Computed values

Compound  Space group  Method  C44 [GPa]  VRH Poisson's ratio  vL (polycrystal) [km/s]  Aggregate shear-wave velocity VS [km/s]  Debye characteristic temperature from elastic data [K]
CdZn₅S₃Te₃  P3m1, #156  PET-OMAD-S (machine-learned potential)  17.92  0.322  4.034  2.068  237.8